Simulation summary

compound; case; theory; remark; result
transition state for diffusion of H into the stepped Ru(10-15) surface; between the most stable adsorbed and absorbed (≤ 2.15 Å deep) states of H, at 1.0 atoms/nm²; rev-vdW-DF2; -; "largest displacement of a host atom 0.19 Å; strain energy of the host lattice 0.33 eV"
the transition state for diffusion of F into the Al(111) surface; 2.0 F atoms/nm², between its most stable site on the surface and that up to 2.15 Å deep; rev-vdW-DF2; -; "largest displacement of a host atom 0.33 Å; strain energy of the host lattice 0.65 eV"
the transition state for diffusion of O into the Si-terminated C54-TiSi2(111) surface; axes a < b < c, 1.5 O atoms/nm², between its most stable site on the surface and that up to 2.15 Å deep; rev-vdW-DF2; the clean surface is partly reconstructed; "largest displacement of a host atom 0.62 Å; strain energy of the host lattice 0.89 eV"
Si-terminated Mo3Si(110) with subsurface interstitial C; 1.5 C/nm², most stable site at depth ≤ 2.15 Å; rev-vdW-DF2; -; "largest displacement of a host atom 0.92 Å; strain energy of the host lattice 1.71 eV"
TS geometry for migration of atomic oxygen into Nb(110); O areal density 1.6 × 10¹⁴ cm⁻², lowest-energy subsurface site no deeper than 2.15 Å ↔ lowest-energy site at 2.15–4.3 Å depth; rev-vdW-DF2; -; "largest displacement of a host atom 0.44 Å; strain energy of the host lattice 0.97 eV"
Al-terminated RuAl(100) with subsurface interstitial O; 1.4 O/nm², most stable site at depth ≤ 2.15 Å; rev-vdW-DF2; -; "largest displacement of a host atom 0.61 Å; strain energy of the host lattice 1.58 eV"
interstitial C in the subsurface of Co/Si-terminated CoSi(100); 1.3 C atoms/nm², lowest-energy site 2.15–4.3 Å below the surface; rev-vdW-DF2; -; "largest displacement of a host atom 0.66 Å; strain energy of the host lattice 1.72 eV"
atomic nitrogen occupying a subsurface interstice of the stepped Ir(211) facet; 1.4 N atoms/nm², lowest-energy site 2.15–4.3 Å below the surface; rev-vdW-DF2; -; "largest displacement of a host atom 0.28 Å; strain energy of the host lattice 1.84 eV"
interstitial F in the subsurface of Ni/Si-terminated NiSi(111); axes b < a < c, the most weakly bound atom of an adsorbed layer of 10.4 F atoms/nm² (8 per cell), with the others left on the surface, most stable site up to 2.15 Å deep; rev-vdW-DF2; metastable, as a structure with another adatom moved lies lower; "largest displacement of a host atom (in the cell, from all its F atoms together) 0.92 Å; strain energy of the host lattice (in the cell, from all its F atoms together) 3.35 eV"
subsurface H interstitial in Cu(110); 1.8 H atoms/nm², lowest-energy site 2.15–4.3 Å below the surface; rev-vdW-DF2; -; "largest displacement of a host atom 0.06 Å; strain energy of the host lattice 0.06 eV"
fluorine atom adsorbed on the Al/Sc termination of Al3Sc(111); 1.1 fluorine atoms per square nanometre, energetically most favourable site; rev-vdW-DF2; -; "largest displacement of a host atom 0.27 Å; strain energy of the host lattice 0.24 eV"
subsurface N_i in CuAl2(001) (θ phase, Al termination); N coverage 5.5 atoms/nm² (4 per cell), most weakly bound atom at its most stable site 2.15–4.3 Å below the surface, the rest staying adsorbed; rev-vdW-DF2; -; "largest displacement of a host atom (in the cell, from all its N atoms together) 0.86 Å; strain energy of the host lattice (in the cell, from all its N atoms together) 1.25 eV"